DFT results

transition-state theory on r²SCAN+rVV10 predicts that the reaction Ru(tmm)(CO)3 → C7H5O3Ru* + H* (by C-H scission; Ru(tmm)(CO)3 = tricarbonyl(trimethylenemethane)ruthenium) at a full inhibitor layer of ethanol (bound by EtOH → C2H5O* + ½ H2; 6.7 per nm²) on clean W(110) surface (surface cell area 1.48 nm², p = 10 Pa) (remark: not checked against measurements; assumes that the H is carried off; from a constrained structure, not a true saddle; the inhibitors move aside, over an unknown barrier; the top may be a constrained point on the way into the layer; with estimated vibrations) has a log10 of net reaction events per site per second at 150 °C, disregarding competing reactions of -31.7, a log10 of net reaction events per site per second at 250 °C, disregarding competing reactions of -26.3 and a log10 of net reaction events per site per second at 350 °C, disregarding competing reactions of -22.6.